Computed values

Compound; Space group; lab value; Functional; Bulk modulus B0 [GPa]
PdCu3; I4/mmm; -; DFT (r2SCAN); 169
HfGeO4; #141; HfGeO4 (I41/a): bulk modulus = 242 GPa; DFT (r2SCAN); 222
CuNb2O6 (copper niobium oxide); #16; -; r2SCAN+U; 159
NiMn2GeO6; R3; -; r2SCAN+U; 196
MgTaVCoIr2Sb3; #33; -; DFT (r2SCAN); 130
rock-salt TiN; Fm-3m; bulk modulus = 292 GPa; DFT (r2SCAN); 297
Na3AuB3H3; #204; -; DFT (r2SCAN); 10
NiPd4O5 (nickel palladium oxide); #40; -; r2SCAN+U; 175
Ti2Nb2CN3; #166; -; DFT (r2SCAN); 295
HfSiAs; #129; -; DFT (r2SCAN); 131
L12 HfPt3; -; -; DFT (r2SCAN); 252
K3(O2)Br; #123; -; r2SCAN+rVV10; 26
Zr3AlC3 (zirconium aluminum carbide); #194; -; DFT (PBEsol); 195
SrCaPbSe3 (strontium calcium lead selenide); #107; -; r2SCAN+rVV10; 50
BeSeO4; #20; -; r2SCAN+rVV10; 34
Bi4Sb2Te3; #164; -; r2SCAN+D4; 34
Ni2In3SnO8; C2/m; -; DFT (r2SCAN); 159
GdAl(BO3)2; #72; -; DFT (r2SCAN); 128
Y-Sc-Au compound YSc2Au6; #71; -; DFT (r2SCAN); 123
MgZn2Se2S; P3m1; -; DFT (r2SCAN); 63
NaLa2Si2SBr; R3m; -; DFT (PBEsol); 43
ScZr4B4C3; P-3m1; -; DFT (r2SCAN); 216
AlS (aluminum sulfide); #62; -; DFT (r2SCAN); 25
Al2WCN2; #156; -; DFT (r2SCAN); 254